Formula  Case  Theory  Remark  ¹⁷⁷Hf Fermi contact hyperfine interaction [MHz]  Dipolar ¹⁷⁷Hf hyperfine coupling constant T (A∥ = a$_{iso}$ + 2T) [MHz]
m-hafnium oxide  Zr$_{\mathrm{Hf}}$–Mg$_{\mathrm{Hf}}$ complex, charge -1, spin 1/2, about C1 symmetry, nucleus: Hf with 7 O at 2.03 to 2.21 Å, 2.16 Å from the atom with the most spin  r²SCAN on HSE06 geometries  this charge is never the stable one; the isotropic part lacks core polarization  -19.4  -0.79